Calculated properties

Ni3Pd3Rb4S8 (C2, No. 5), under biaxial strain of +1% in the (001) plane by PBEsol → calculated direct band gap 0.845 eV
SnSiGe2 (P-4m2, No. 115) by HSE06 (remark: doubtful: the step to a band edge, which was taken from another method's bands, may not hold here) → calculated direct band gap 0.717 eV
In6WO12 (R-3), +0.75% biaxial strain in the (0001) plane by LDA → calculated direct band gap 2.126 eV
Al3BiO6 (R3, No. 146) by HSE06 → calculated direct band gap 4.024 eV